DFT results

When Ni4SiGeO8 (space group F-43m) (-4.5% biaxial strain in the (001) plane, other dimensions held) is calculated with DFT (PBE), the magnetization M is 0.6 μB/atom.
We ran DFT (r2SCAN) on ScAl3O6 (space group R3) (remark: doubtful) and found that its harmonic average of the effective mass of holes over crystal directions is 1.057 m₀.
We ran PET-OMat-S (machine-learned potential) on Ti2IrPdSi4 (space group Pm) and found that its formation energy from the elements is -0.5 eV atom⁻¹.
We ran PET-OMAD-S (machine-learned potential) on B11 TiCu (+0.75% biaxial strain parallel to (001)) and found that its elastic strain energy is 0.994 meV per atom and its average in-plane stress (tensile positive) is 1.545 GPa.